trigonal TiVN [P3m1], (11-20) facet, 5.8 Å slab | PBEsol+SOC | specific surface energy 3.1 J m⁻²
monoclinic Au2Ag3In2 [C2/m], (001) facet, 13.1 Å slab | OFR2 (remark: doubtful) | average DOS within approximately ±0.2 eV of the Fermi level 0.386 states/eV per atom